Crystal  Space group  Case  Functional  Remark  Result  measured
cubic MgNi3N  No. 221  (111) slab, spin-unpolarized  r²SCAN  -  surface energy 1.60 J/m²  -
rhombohedral Hf2CN  No. 166  (10-14) slab  r²SCAN  on (10−14), nearest to C and Hf  energy of CH4's fragments side by side in r2SCAN 0.51 eV  -
Mn2FeAl  Imm2  (112) surface  r²SCAN  -  adsorption energy of whole NH3 in r2SCAN -0.72 eV  -
W2TeSe3  P-6m2  -  a fit to the RPA's screening (on r²SCAN's bands)  -  inverse range of the screening 1.32 Å⁻¹  -
rhombohedral C4H2B3N3  No. 160  -  HSE06  -  calculated band gap 3.45 eV  -
rhombohedral La6WO12  No. 148  -  r²SCAN+rVV10  -  density-of-states mass of the electrons 13.44 mₑ; density-of-states mass of the holes 14.42 mₑ; electrons' least distance to the next band, among the states near their edge 0.06 eV; electron mass in the lightest direction 10.23 mₑ; electron mass in the heaviest direction 11.76 mₑ; distance from the electrons' edge to the other spin's 0.00 eV  -
TiCr2  Fd-3m  -  r²SCAN  -  density 6.35 g/cm³; energy above competing phases 80 meV/atom; cohesive energy 3.79 eV/atom; states at Fermi level 0.46 per eV per atom  -
orthorhombic Cd5Mn2O8  No. 71  -  r²SCAN+U  -  volume 12.9 Å³ per atom  -
monoclinic In2Si2O7  No. 14  -  HSE06  -  calculated band gap 4.68 eV  -
orthorhombic TaNb5HgBi  No. 63  (010) slab  r²SCAN  on (010), O next to Hg, H to Nb  energy of H2O's fragments side by side in r2SCAN 1.20 eV  -
cubic Ba2CaTeO6  No. 225  -  r²SCAN  -  density 6.01 g/cm³; energy above competing phases -93 meV/atom; cohesive energy 5.18 eV/atom  density 6.04 g/cm³ (perovskite-type, X-ray density)
tetragonal AcCoSi3  No. 107  (110) slab, spin-unpolarized  r²SCAN  -  work function 3.66 eV  -
monoclinic Nb4O5N3  No. 8  -  r²SCAN  -  shear modulus 63 GPa; Young's modulus 169 GPa  -
rhombohedral Co2Si3Te3  No. 148  -  r²SCAN+rVV10  -  shear modulus 80 GPa; Young's modulus 190 GPa  -
trigonal Al2OTe2  No. 164  -  r²SCAN+rVV10  -  shear modulus 17 GPa; Young's modulus 42 GPa  -
tetragonal BeSiB2  No. 141  (102) slab  r²SCAN  -  surface energy 1.54 J/m²  -
monoclinic CsGa(SeO4)2  No. 12  -  r²SCAN+rVV10  -  energy of formation -1.29 eV per atom  -
orthorhombic NiIrGe2  No. 26  -  r²SCAN  -  energy of formation -0.31 eV per atom  -
cubic CaAg6O8  No. 225  (111) slab, slab: large  learned potential, on a structure that it relaxed and DFT didn't  -  adsorption energy of OH by a learned potential, on a structure that it relaxed and DFT didn't 1.12 eV; adsorption energy of OOH by a learned potential, on a structure that it relaxed and DFT didn't 4.31 eV; adsorption energy of NH3 by a learned potential, on a structure that it relaxed and DFT didn't -0.81 eV  -
tetragonal NiNb2O6  No. 136  (110) slab  HSE06, as a correction to r²SCAN+U+rVV10  about 0.8 eV less on a face of like energy; the crystal distorts in a learned potential  ionisation energy by HSE06 8.46 eV; electron affinity by HSE06 at the most stable face 4.85 eV  -
triclinic Mn7VSi16O40  No. 1  -  r²SCAN+U  -  volume 9.7 Å³ per atom  -
monoclinic Ga14Se19  No. 5  -  r²SCAN+rVV10  -  shear modulus 22 GPa; Young's modulus 53 GPa  -
TaMnSb  F-43m  -  r²SCAN  -  largest atomic moment 1.77 μB; magnetisation 0.21 T; size of the spin polarisation at Fermi level 100 %; lead of parallel spins over the best other order 125 meV per magnetic atom  -
tetragonal CsThRu4As4  No. 123  -  r²SCAN  -  volume 21.6 Å³ per atom  -